When triclinic (NO2)BrF6 in P1 is calculated with r²SCAN+D4, the net magnetization is 0.00 μB per atom.